Calculated properties

Calculations on Ta at the Σ5 (310)[001] symmetric tilt grain boundary in fcc Cu (one solute atom per 0.81 nm²) with DFT-PBEsol (remark: the same calculation in r2SCAN missed its lab check) yield an E$_{seg}$ at the most favorable segregation site, relative to a substitutional site in bulk Cu (negative if bound) of -1.10 eV.